{"compound": "Pr2S2Se", "space_group": "No. 62", "system": "temperature: 300, doping: 20", "method": "scattering in proportion to the density of states in r2SCAN", "thermoelectric power for 10²⁰ electrons/cm³ at room temperature assuming a relaxation time inversely proportional to the density of states [uV/K]": -39, "Seebeck coefficient at room temperature and a hole concentration of 10²⁰ cm⁻³ (scattering rate proportional to the DOS) [uV/K]": 72}